DFT results

Crystal & Symmetry & System & Method & Remark & Cleavage energy [J/m²] \\
\hline
Sb$_2$Se$_2$Te & R$\bar{3}$m, No. 166 & two-dimensional crystal, 3 ML & SevenNet-0+D3(BJ) (machine-learned potential) & - & 0.52 \\
ordered W$_{0.5}$Mo$_{0.5}$O$_2$ & Cm, No. 8 & two-dimensional crystal, 3 ML & PBE+D3(BJ) & - & 0.49 \\
Hf3TiS8 & P2/m & sheet, 2 layers & PBE+D3(BJ) & - & 0.44 \\
Hf$_2$Zr$_2$S$_5$Se$_3$ & Cm, No. 8 & two-dimensional crystal, 1L & PET-OMAD-S+D3(BJ) (machine-learned potential) & - & 0.68 \\
3R-NbS$_2$ & - & two-dimensional crystal, 1L & optB88-vdW & - & 0.54 \\
ordered HfS$_{0.5}$Se$_{1.5}$ & Pm, No. 6 & two-dimensional crystal, 2 ML & r²SCAN+D3(BJ) & - & 0.34 \\
Sb$_2$SeTe$_2$ & Pm, No. 6 & two-dimensional crystal, 1L & PBE+D3(BJ) & - & 0.43 \\
VSe$_2$ & P$\bar{3}$m1, No. 164 & two-dimensional crystal, 1L & rev-vdW-DF2 & - & 0.38 \\
MoSeTe & Pm & sheet, 2 layers & PBE+D3(BJ) & - & 0.55 \\
2H-WS2 & P63/mmc & sheet, 2 layers & optB88-vdW & - & 0.46 \\
alpha-GeSe & - & two-dimensional crystal, 1L & rev-vdW-DF2 & - & 0.48 \\
C & Fmmm, No. 69 & two-dimensional crystal, 2 ML & DFT (PBE) & doubtful: it includes the strain energy of another functional's geometry & -0.08 \\